DFT results

When w-aluminium nitride (+2% axial strain in the [0001] direction) is calculated with DFT-r2SCAN, the elastic strain energy is 4.424 meV/atom and the tension-positive uniaxial stress is 7.153 GPa.

When metallic lithium (Li) [Im-3m, no. 229] is calculated with DFT-HSE06, the computed bandgap energy is 0.00 eV. In the lab, it shows a band gap of 0 eV (bcc, a metal, no gap).

When germanium(IV) sulfide (GeS2) [P21/c, no. 14] is calculated with DFT (LDA), the computed bandgap energy is 2.14 eV. In the lab, GeS2 (amorphous) shows an optical gap of 3.15 eV.

When Fr2CdH4 [I4/mmm] (+1.8% shear strain between [001] and [110]) is calculated with PET-MAD-S 1.6+D3(BJ) (machine-learned potential) (remark: doubtful: it relaxed to a cell whose proportions differ from the given one's by over 8%; without LO-TO splitting), the highest optical phonon frequency at Γ is 1177 cm⁻¹.

When MoFe3Si2 [P4/mmm] is calculated with MACE-MPA-0 (machine-learned potential) (remark: without LO-TO splitting), the highest optical phonon frequency at Γ is 319 cm⁻¹.

When InScN2 [P4/nmm, no. 129] is calculated with SCAN, the hole effective mass m_h* harmonically averaged over directions is 0.500 m₀.

When RuLaAs2 [R-3m, no. 166] is calculated with PET-MAD-S 1.6 (machine-learned potential), the incompressibility is 88 GPa.

We ran SCAN on AlGaBAs3 [P3m1, no. 156] and found that its hole effective mass m_h* harmonically averaged over directions is 0.171 m₀.

When In2Sc2Y3N7 [R-3m, no. 166] is calculated with EV93, the electron effective mass m* is 0.45 m₀.

When PbHf3O8 [Immm, no. 71] is calculated with DFT-PBEsol, the V/N is 12.9 Å³/atom.

We ran DFT-r2SCAN on ScTiInAl [I4/mmm] (on the lattice of ZrScInAl) and found that its average nearest-neighbor distance is 2.997 Å and its Ti-site bond length averaged over the 12 nearest neighbours is 3.079 Å.

When Hg3MgTe4 [I-42m, no. 121] is calculated with DFT-r2SCAN, the Hill shear modulus is 13.72 GPa, the polycrystalline Young's modulus (Hill) is 36.86 GPa, the elastic stiffness c11 is 49.81 GPa, the elastic stiffness c12 is 34.07 GPa and the elastic stiffness c13 is 33.93 GPa.

When TiZrBa2Se6 [Fm-3m, no. 225] is calculated with DFT (LDA), the V/N is 25.7 Å³/atom.

We ran DFT-r2SCAN on HfNiSi [P4/nmm] and found that its lowest optical-branch frequency at the BZ center (negative for an imaginary mode) is 112.0 cm⁻¹.

We ran DD-RSH-CAM on selenium disulphide (SeS2) [C2, no. 5] (+0.5% axial strain in the [010] direction) and found that its computed smallest direct gap is 3.037 eV.

We ran DFT (LDA) on PdNi2Si2 [P4/mbm, no. 127] and found that its V/N is 11.6 Å³/atom.